Calculated properties

Ba1 Hf1 O6 Sn1 Sr1 (F-43m) (1 + 1 superlattice) was studied in r2SCAN, where its mean electron mass equals 0.37 electron masses.

Al1 As1 Ga1 P1 (Pmm2) (4 + 4 superlattice) was studied in PBE+D3, where its mean electron mass equals 0.19 electron masses.

CsRbAu2Te2 (Pmm2) (1 + 1 superlattice) was studied in PBEsol, where its mean electron mass equals 0.38 electron masses.

Y2TaNbO8 (P2) (1 + 1 superlattice) was studied in PBE, where its mean electron mass equals 2.60 electron masses.

Within PBEsol, ferroelectric LiNbO3 (R3c) (remark: doubtful) is found to have a mean electron mass of 1.42 electron masses.

Al1 Ga1 N2 (P-4m2) (4 + 4 superlattice) was studied in PBEsol, where its mean electron mass equals 0.25 electron masses.

Ga2 In1 O6 Sc1 (P-3m1) (1 + 1 superlattice) was studied in LDA, where its mean electron mass equals 0.31 electron masses.

Within PBE, Ca1 Cd1 Cl2 H2 O2 (P3m1) (2 + 2 superlattice) is found to have a mean electron mass of 0.53 electron masses.

Within GLLB-SC, S2 Se1 Te1 Zn4 (Pm) (2 + 2 superlattice) is found to have a mean electron mass of 0.16 electron masses.

Cd1 Hg1 S2 (Pmn21) was studied in PBE, where its mean electron mass equals 0.06 electron masses.

Cs2PtC2 (P-3m1) was studied in PBE (remark: doubtful), where its mean electron mass equals 0.35 electron masses.

Within PBEsol, Ge1 Hf1 O8 Si1 Sn1 (Cmmm) (2 + 2 superlattice) is found to have a mean electron mass of 0.34 electron masses.

Within r²SCAN+D3(BJ), As1 I2 S2 Sb1 (Pmc21) (2 + 2 superlattice) is found to have a mean electron mass of 0.32 electron masses.

Ba2 O6 Sn1 Ti1 (P4/mmm) was studied in PBEsol+U, where its mean electron mass equals 0.30 electron masses.

Within PBEsol, Al1 As2 Ga1 (P3m1) (1 + 1 superlattice) is found to have a mean electron mass of 0.07 electron masses.

Within PBEsol, Ba2 O6 Ti1 Zr1 (P4/mmm) (1 + 1 superlattice) (remark: doubtful) is found to have a mean electron mass of 0.67 electron masses.

Ag2 Nb1 O6 Ta1 (R32) (2 + 2 superlattice) was studied in r2SCAN, where its mean electron mass equals 0.48 electron masses.

Cl4 Sn1 (P2/c) was studied in r²SCAN+D3(BJ) (remark: doubtful), where its mean electron mass equals 0.83 electron masses.

Within PBEsol, Hg1 Mg1 Te3 Zn1 (Imm2) is found to have a mean electron mass of 0.07 electron masses.

Al1 Ga1 P2 (P-4m2) (1 + 1 superlattice) was studied in revPBE, where its mean electron mass equals 0.19 electron masses.

Within optB86b-vdW, Ga1 In3 S2 Te2 (P3m1) is found to have a mean electron mass of 0.11 electron masses.

Within LDA, Br1 Cl2 I1 K4 (P2/m) (3 + 3 superlattice) is found to have a mean electron mass of 0.37 electron masses.

Within PBE, KTlTeCl6 (R-3m) (2 + 2 superlattice) (remark: doubtful) is found to have a mean electron mass of 0.45 electron masses.

Within PBEsol+D3(BJ), As1 Ga3 P1 Sb1 (Pm) (2 + 2 superlattice) is found to have a mean electron mass of 0.05 electron masses.